Simulation summary

| Compound | Symmetry | Theory | Volume [Å³ per atom] |
|---|---|---|---|
| La$_5$Nd$_3$O$_{12}$ | P3m1 | HSE06 | 16 |
| BiSc3(BO3)4 | R32 | r2SCAN | 11 |